DFT results

(010)-oriented IrCoSi2 surface (Pmc21, orthorhombic), 6.2 Å film / SevenNet-l3i5 (machine-learned potential) / surface energy σ: 2.27 J m-2